Calculated properties

Q: What does PET-OMat-S (machine-learned potential) give for ZrNbC2 [P-3m1, trigonal]?
A: The B0 is 247 GPa.

Q: What does PET-OMAD-S (machine-learned potential) give for Ba2PtCu [Amm2, orthorhombic]?
A: The mean atomic volume is 29.0 Å^3/atom.

Q: What does HSE06+D3(BJ) give for SrCaP4O8 [Cm, monoclinic]?
A: The threshold energy for strong absorption (10 per micrometer) is 4.858 eV, the reflectivity at 589 nm is 9.165 %, the index of refraction at 589 nm is 1.868, the optical extinction coefficient at a wavelength of 589 nm is 0.000, the index of refraction at 193 nm is 1.901 and the optical extinction coefficient at a wavelength of 193 nm is 0.490.

Task: estimate the AM05 result for PbSnSe3 [P4/mbm, tetragonal].
Answer: electronic density of states near the Fermi level (within about 0.2 eV) 0.320 states/eV per atom

Task: estimate the hybrid DFT (HSE06) result for Ni2SnSb [P-6m2].
Answer: electronic density of states near the Fermi level (within about 0.2 eV) 0.342 states/eV per atom and average Fermi velocity 9.543 10⁵ m/s

Q: What does r2SCAN+D3(BJ) give for C12H10N2Te2 [P1, triclinic]?
A: The maximum first-shell C–neighbour separation r_max is 1.498 Å.

Q: What does hybrid DFT (HSE06) give for Cs2Sr2PAs [P4mm, tetragonal]?
A: The lattice constant a is 5.431 Å, the cell parameter along the c axis is 8.211 Å, the crystallographic density Dx is 3.750 g cm⁻³ and the mean NN distance is 3.254 Å.

Q: What does rMS-RPBEl give for BaGe2 [P6/mmm, hexagonal]?
A: The electronic density of states near the Fermi level (within about 0.2 eV) is 0.533 states/eV per atom, the average Fermi velocity is 5.381 10⁵ m/s and the ΔE (vs. I41/amd phase) is 33.31 meV atom⁻¹.

Q: What does DFT (r2SCAN) give for BaCa2Al [Cmcm, orthorhombic]?
A: The Debye characteristic temperature from elastic data is 200.9 K.

Q: What does optB86b-vdW+SOC give for BaCeFe2O6 [P4/mmm] (remark: doubtful)?
A: The largest local spin magnetic moment μ_spin is 2.458 Bohr magnetons.

Q: What does hybrid DFT (HSE06) give for Pb2CdSnS4 [P4mm, tetragonal]?
A: The calculated E_gap is 0.23 eV.

Q: What does DFT (r2SCAN) give for full-Heusler FeCo2Ga (at 1.5 GPa)?
A: The electronic density of states near the Fermi level (within about 0.2 eV) is 0.368 states/eV per atom, the average Fermi velocity is 5.161 10⁵ m/s, the spin polarisation of the electronic states near the Fermi level is -0.45 % and the largest local spin magnetic moment μ_spin is 2.908 Bohr magnetons.